Computed values

crystal & symmetry & case & method & result \\
\hline
V2Ru3Zn & P4/mmm & uniaxial strain ε = -1.6% along [001] & DFT-PBEsol & volume 13.1 Å³ per atom \\
AgAuBr2Cl2 & P-1 & -4.5% equibiaxial strain in (001) & r2SCAN+D3(BJ) & lattice constant a 3.929 Å; lattice constant b 6.393 Å; lattice constant c 12.60 Å; density 5.946 g/cm³; mean distance to the nearest neighbour 2.424 Å; shortest distance from Au to its first shell of neighbours 2.312 Å \\
K2MgH3F & Immm & +2% equibiaxial strain in (001) & DFT-HSE06 & theoretical smallest direct gap 5.008 eV \\
SrIrGe2 & R-3m & - & DFT-HSE06 & energy of formation -0.56 eV per atom \\